First-principles data

bare Ru(0001), C atom (bonded to N and 3 C; one of 2 alike) of intact adsorbed W(NtBu)2(NMe2)2, coverage 0.63 per nm²; r²SCAN ΔSCF on r²SCAN+rVV10 geometries (remark: not checked against measurements; partly dissociated, with a bond stretched by over 18%; at best metastable, as a reacted form is lower); core-level C 1s binding-energy shift (relative to C bonded to N and 3 C in gaseous W(NtBu)2(NMe2)2, after adding the adsorbate-free surface's work function) -0.27 eV; initial-state part of the C 1s shift (relative to C bonded to N and 3 C in gaseous W(NtBu)2(NMe2)2, after adding the adsorbate-free surface's work function) 1.65 eV; final-state (screening) part of the C 1s shift (relative to C bonded to N and 3 C in gaseous W(NtBu)2(NMe2)2, after adding the adsorbate-free surface's work function) -1.92 eV
pristine Cu₂O (111) facet, C atom (bonded to O and 2 C) of intact adsorbed hexafluoroacetylacetone (enol), surface coverage 0.81 nm⁻²; r²SCAN ΔSCF on r²SCAN+rVV10 geometries (remark: not checked against measurements; another termination may be more stable; the surface is metastable, as it has a lower form; includes a rearrangement of the slab; at best metastable, as a reacted form is lower; less sure, as electrons probably drifted into a level that the hole pulls down); change in carbon 1s binding energy from that of carbon bonded to O and 2 C in gaseous hexafluoroacetylacetone at heavy-atom distances of 1.31, 1.36 and 1.52 Å -2.82 eV; final-state (screening) part of the C 1s shift (relative to C bonded to O and 2 C in gaseous Hhfac, 1.31, 1.36 and 1.52 Å from its heavy neighbours) -2.30 eV
clean Co(0001), C atom (in CH3; bonded to 3 H, and to 3 Co of the surface; one of 3 alike) of the adsorbed product of the step AlMe* → Al* + Me* (earlier: AlMe3 monomer dissociates at its bond to Me, then the fragment gives Me to the face), surface coverage 1.19 nm⁻²; r²SCAN ΔSCF on r²SCAN+rVV10 geometries (remark: not checked against measurements; the product may have lower forms); C 1s CLS (reference: C bonded to 3 H and Al in TMAl gas, WF of the adsorbate-free surface added) -0.56 eV; initial-state part of the C 1s shift (relative to C bonded to 3 H and Al in gaseous AlMe3, after adding the adsorbate-free surface's work function) 2.65 eV; final-state (screening) part of the C 1s shift (relative to C bonded to 3 H and Al in gaseous AlMe3, after adding the adsorbate-free surface's work function) -3.21 eV
(0001)-oriented β-Si₃N₄ with surface concentrations of 6.0 × 10¹⁴ OH/cm² and 6.0 × 10¹⁴ NH/cm², C atom (in C12H33N4Zr; bonded to 3 H and C; C-C 1.53 Å; one of 3 alike) of reacted Zr(NEtMe)4 (turned into C12H33N4Zr (with H from the slab, on O)), surface coverage 0.67 nm⁻²; HSE06 ΔSCF on r²SCAN+rVV10 geometries (remark: not checked against measurements; the surface is metastable, as it has a lower form; other products may be lower); ΔBE(C 1s) relative to the C bonded to 3 H and C in gaseous tetrakis(ethylmethylamino)zirconium -0.08 eV
4H-silicon carbide (space group P6₃mc), Sc_{Si}–Si_{C} center, 4H polytype, charge +3, on the Si site with 4 C at 1.88 to 1.89 Å and the C site with 4 Si at 1.89 Å, atom: C with 5 Si at 1.91 to 2.00 Å, 1.9 Å from the defect; PBEsol ΔSCF on r²SCAN geometries (remark: such values missed their lab check); C 1s core-level shift relative to the same site in the perfect crystal 2.00 eV; C 1s core-level shift with respect to the site-averaged pristine bulk value 2.02 eV
clean Cu(111), C atom (in C8H13Pt; bonded to 3 C and Pt) of the adsorbed product of the step Pt(MeCp)Me3 → Pt(MeCp)Me2* + Me*, surface coverage 1.14 nm⁻²; PBEsol ΔSCF on r²SCAN+rVV10 geometries (remark: not checked against measurements; the product may have lower forms); core-level C 1s binding-energy shift (relative to C bonded to 3 C and Pt in gaseous Pt(MeCp)Me3, after adding the adsorbate-free surface's work function) -0.71 eV
clean Mo(110), C atom (bonded to H and 2 C, and to Mo of the surface; one of 2 alike) of intact adsorbed Pt(MeCp)Me3, surface coverage 0.89 nm⁻²; r²SCAN ΔSCF on r²SCAN+rVV10 geometries (remark: not checked against measurements; partly dissociated, with a bond stretched by over 18%); core-level C 1s binding-energy shift (relative to C bonded to H, 2 C and Pt in gaseous Pt(MeCp)Me3, C-C 1.43 Å, C-Pt 2.33 Å, after adding the adsorbate-free surface's work function) -1.46 eV; initial-state part of the C 1s shift (relative to C bonded to H, 2 C and Pt in gaseous Pt(MeCp)Me3, C-C 1.43 Å, C-Pt 2.33 Å, after adding the adsorbate-free surface's work function) 0.88 eV; final-state (screening) part of the C 1s shift (relative to C bonded to H, 2 C and Pt in gaseous Pt(MeCp)Me3, C-C 1.43 Å, C-Pt 2.33 Å, after adding the adsorbate-free surface's work function) -2.34 eV
ZrO₂(-111) (monoclinic, hydroxylated, bridging OH at 4.5 nm⁻²), C atom (bonded to 2 O and C) of intact adsorbed EtCOOH, surface coverage 0.75 nm⁻²; r²SCAN ΔSCF on r²SCAN+rVV10 geometries (remark: not checked against measurements; at best metastable, as a reacted form is lower; a bond of the surface opens; less sure, as electrons probably drifted into a level that the hole pulls down); ΔEB(C 1s) vs. CH3CH2COOH(g) (C atom bonded to 2 O atoms and to C) -1.38 eV; final-state (screening) part of the C 1s shift (relative to C bonded to 2 O and C in gaseous EtCOOH) -1.69 eV
clean (0001) surface of hexagonal La₂O₃, C atom (in C4F3; bonded to 2 C, and to La of the surface) of reacted hexafluorobutadiene (split into 3 × F (on La) and C4F3 (on La and O)), surface coverage 0.83 nm⁻²; PBEsol ΔSCF on r²SCAN+rVV10 geometries (remark: not checked against measurements; other products may be lower; a little less sure, as it converged slowly); core-level C 1s binding-energy shift relative to C bonded to 2 C and F in gaseous C₄F₆ -4.89 eV
hydroxylated (010) surface of β-Ga₂O₃ with OH densities of 5.8 nm⁻² (terminal) and 5.8 nm⁻² (bridging), C atom (in C9H21O3Ti; bonded to H, O and 2 C; C-O 1.41 Å, C-C 1.52 Å) of the adsorbed product of the step O-H* + Ti(OiPr)4 → O-Ti(OiPr)3* + iPrOH, surface coverage 0.73 nm⁻²; HSE06 ΔSCF on r²SCAN+rVV10 geometries (remark: not checked against measurements; the product may have lower forms); core-level C 1s binding-energy shift (relative to C bonded to H, O and 2 C in gaseous Ti(OiPr)4) 0.24 eV
(-111)-oriented monoclinic HfO₂ after surface hydroxylation (2.3 × 10¹⁴ terminal and 2.3 × 10¹⁴ bridging OH groups/cm²), C atom (bonded to H and 2 C; one of 5 alike) of intact adsorbed aniline, surface coverage 0.76 nm⁻²; PBEsol ΔSCF on r²SCAN+rVV10 geometries (remark: not checked against measurements); C 1s XPS binding-energy shift w.r.t. C bonded to H and 2 C in gas-phase benzenamine, averaged over 5 such atoms -0.12 eV
hydroxylated rutile SnO2(110), with 4.7 terminal OH and 4.7 bridging OH per nm², C atom (in C4H10Ga; bonded to 3 H and C; one of 2 alike) of the adsorbed product of the step O-H* + GaEt3 → O-GaEt2* + C2H6, coverage 0.78 per nm²; HSE06 ΔSCF on r²SCAN+rVV10 geometries (remark: not checked against measurements; the product may have lower forms); BE(C 1s) − BE(C 1s of C bonded to 3 H and C in gaseous GaEt3) -0.82 eV
bare Pd(111), C atom (in C6H18N3Si; bonded to 3 H and N; 3.3 Å above the adsorbate-free surface's top heavy atom) of reacted SiH(NMe2)3 (split into C6H18N3Si (on Pd) and H (on Pd)), coverage 0.95 per nm²; RPBE ΔSCF on r²SCAN+rVV10 geometries (remark: not checked against measurements; other products may be lower); C 1s CLS (ref.: C bonded to 3 H and N in SiH(NMe2)3 gas, WF of adsorbate-free surface added) -0.74 eV
clean Pt(111), C atom (bonded to 2 H and C, and to Pt of the surface; one of 2 alike) of intact adsorbed C2H4, surface coverage 0.94 nm⁻²; r²SCAN ΔSCF on r²SCAN+rVV10 geometries (remark: not checked against measurements); C 1s binding energy shift with respect to C bound to 2 H and another C in gaseous C₂H₄ (adsorbate-free surface's work function added) -1.75 eV; C 1s core-level shift in the initial-state approximation (referenced to C bonded to 2 H and C in gas-phase C₂H₄, with the pre-adsorption work function added) 1.70 eV; screening contribution to the C 1s binding energy shift with respect to C bound to 2 H and C in gaseous C₂H₄ (adsorbate-free surface work function added) -3.45 eV
amorphous InGaZnO₄ surface with OH at an areal density of 6.9 nm⁻², C atom (in C7H12NOZr; bonded to H, 2 C and Zr; one of 5 alike) of the adsorbed product of the step O-Zr(C5H5)(NMe2)2* + H2O → O-Zr(C5H5)(NMe2)(OH)* + HNMe2 (earlier: ZrCp(NMe2)3 binds at O-H and loses NMe2 as HNMe2), surface coverage 0.86 nm⁻²; HSE06 ΔSCF on r²SCAN+rVV10 geometries (remark: not checked against measurements; one small patch, and a learned potential made the glass; the surface is metastable, as it has a lower form; the product may have lower forms); C 1s core-level shift (CLS) vs. C bonded to H, 2 C and Zr in gas-phase ZrCp(NMe2)3 -0.67 eV
bare Si(100) slab with p(2×2) dimer buckling, C atom (in C5H5; bonded to H and 2 C; C-C 1.36 to 1.47 Å; one of 2 alike) of the adsorbed product of the step MgCp2 → Mg(C5H5)* + C5H5*, surface coverage 0.85 nm⁻²; HSE06 ΔSCF on r²SCAN+rVV10 geometries (remark: not checked against measurements; the product may have lower forms; less sure, as electrons probably drifted into a level that the hole pulls down); shift in carbon 1s binding energy from that of carbon bonded to H, 2 C and Mg in gaseous bis(cyclopentadienyl)magnesium -0.29 eV